{"compound": "CdZn5S4Te2", "space_group": "P3m1", "system": "neutral vacant S site (site 2 of 4), relative to the pure elements, supercell of 36 atoms", "method": "HSE", "remark": "doubtful: it includes the strain energy of another functional's geometry", "defect formation energy [eV]": 3.78}
{"compound": "Nb4AlC2", "space_group": "Cmcm", "system": "Ga atom occupying an Al lattice site, 1 of 4 replaced", "method": "HSE03", "density of states within about 0.4 eV of the Fermi level [states/eV per atom]": 0.360}
{"compound": "Ba2CuWO6", "space_group": "I4/mmm", "method": "r²SCAN", "largest spin moment on one atom [μB]": 0.711}
{"compound": "Nb2Sn", "space_group": "I4/mmm", "system": "neutral vacant Nb site, supercell size: 27 atoms", "method": "r²SCAN", "mean outward shift of the defect site's first shell of neighbours [Å]": -0.006, "largest shift of a host atom [Å]": 0.058}
{"compound": "InCrS3", "system": "P atom occupying a S lattice site (next to 1 Cr and 2 In) in a sheet, 1 of 12 replaced", "method": "vdW-DF-C09", "theoretical gap between filled and empty levels [eV]": 0.018}
{"compound": "NbTi5C6", "space_group": "P2/m", "system": "O atom occupying a C lattice site (site 2 of 4), 1 of 24 replaced", "method": "WC", "density of states within about 0.4 eV of the Fermi level [states/eV per atom]": 0.246}
{"compound": "In9Sn2Bi", "space_group": "P4/mmm", "system": "neutral Sn on the In site (site 1 of 4), supercell size: 24 atoms", "method": "HSE", "density of states within about 0.4 eV of the Fermi level [states/eV per atom]": 0.451}
{"compound": "InAl4P2As3", "space_group": "I-4m2", "system": "neutral Al on the As site (next to 2 Al and 2 In), supercell size: 30 atoms", "method": "r²SCAN", "mean outward shift of the defect site's first shell of neighbours [Å]": 0.050, "largest shift of a host atom [Å]": 0.237}
{"compound": "bcc Fe", "system": "substitutional vanadium dopant, 1 of 32 replaced", "method": "r²SCAN", "remark": "doubtful", "substitution energy [eV]": -0.62}
{"compound": "CdZn2Se3", "space_group": "P2_1/m", "method": "rVV10", "theoretical smallest direct gap [eV]": 0.969}
{"compound": "Zr2Pt3Se10", "space_group": "C2/m", "system": "free-standing 2D crystal, 2 layers thick", "method": "r²SCAN+rVV10", "electron affinity [eV]": 4.80}
{"compound": "MgHf2Zr", "space_group": "P4mm", "method": "OFR2", "density of states within about 0.2 eV of the Fermi level [states/eV per atom]": 0.939, "mean Fermi velocity [10⁵ m/s]": 2.703}